Simulation summary

r²SCAN run on amorphous Ga-Zn oxide (Ga:Zn = 5:1), O atom (bonded to 2 Ga and 1 Zn; to 1 Ga and 2 Zn without the defect; 3.75 Å from the defect) at interstitial H (charge +1; as a hydroxyl; nearest metals Ga at 2.4 Å, Ga at 2.6 Å, Ga at 2.6 Å, Ga at 2.8 Å and Ga at 3.4 Å) (remark: not checked against measurements; a learned potential made the glass; includes a lasting rearrangement of the glass; without the cell's charged background, about 0.2 eV higher per unit of positive charge; with the core hole its sign may differ) finished: initial-state O 1s binding-energy shift (relative to its element's mean in the defect-free film) = 0.00 eV, initial-state O 1s binding-energy shift (relative to the same atom without the defect) = 0.78 eV
r²SCAN run on reduced-density amorphous InGaZnO4 (ρ = 5.53 g cm⁻³), O atom (bonded to 2 In, 1 Ga and 1 Zn; to 3 In without the defect; 3.66 Å from the defect) at interstitial H (charge -1; as a hydroxyl; nearest metals Ga at 2.3 Å, Zn at 2.6 Å, In at 2.8 Å, In at 2.8 Å and Zn at 2.9 Å) (remark: not checked against measurements; a learned potential made the glass; it may ionize in a larger cell; metals trap two of the electrons, and in HSE06 such forms are almost never as stable as charge +1; includes a lasting rearrangement of the glass; without the cell's charged background, about 0.2 eV higher per unit of positive charge; with the core hole its sign may differ) finished: initial-state O 1s binding-energy shift (relative to its element's mean in the defect-free film) = -0.91 eV, initial-state O 1s binding-energy shift (relative to the same atom without the defect) = -0.41 eV
r²SCAN run on a-In–Ga–Zn–O with cation ratio In:Ga:Zn = 4:2:3, O atom (bonded to 1 In, 1 Ga and 2 Zn; 3.60 Å from the defect) at interstitial H (charge -1; as a hydroxyl; nearest metals In at 2.4 Å, In at 2.5 Å, Ga at 2.9 Å, Ga at 2.9 Å and In at 3.1 Å) (remark: not checked against measurements; a learned potential made the glass; it may ionize in a larger cell; metals trap two of the electrons, and in HSE06 such forms are almost never as stable as charge +1; includes a lasting rearrangement of the glass; without the cell's charged background, about 0.2 eV higher per unit of positive charge; with the core hole its sign may differ) finished: initial-state O 1s binding-energy shift (relative to its element's mean in the defect-free film) = 0.07 eV, initial-state O 1s binding-energy shift (relative to the same atom without the defect) = 0.21 eV
r²SCAN run on a-In–Ga–Zn–O with cation ratio In:Ga:Zn = 2:1:2, O atom (bonded to 2 In and 2 Zn; 2.77 Å from the defect) at interstitial H (charge -1; as a hydroxyl; nearest metals Zn at 2.4 Å, Zn at 2.4 Å, Zn at 2.6 Å, In at 2.9 Å and In at 3.0 Å) (remark: not checked against measurements; a learned potential made the glass; it may ionize in a larger cell; metals trap two of the electrons, and in HSE06 such forms are almost never as stable as charge +1; includes a lasting rearrangement of the glass; without the cell's charged background, about 0.2 eV higher per unit of positive charge; with the core hole its sign may differ) finished: initial-state O 1s binding-energy shift (relative to its element's mean in the defect-free film) = -0.10 eV, initial-state O 1s binding-energy shift (relative to the same atom without the defect) = -0.16 eV
r²SCAN run on amorphous In-Zn oxide (In:Zn = 1:1), O atom (bonded to 1 In and 3 Zn; 3.94 Å from the defect) at interstitial H (charge +1; as a hydroxyl; nearest metals Zn at 2.4 Å, In at 2.5 Å, Zn at 2.6 Å, In at 2.6 Å and In at 2.7 Å) (remark: not checked against measurements; a learned potential made the glass; without the cell's charged background, about 0.2 eV higher per unit of positive charge; with the core hole its sign may differ) finished: initial-state O 1s binding-energy shift (relative to its element's mean in the defect-free film) = -0.07 eV, initial-state O 1s binding-energy shift (relative to the same atom without the defect) = 0.32 eV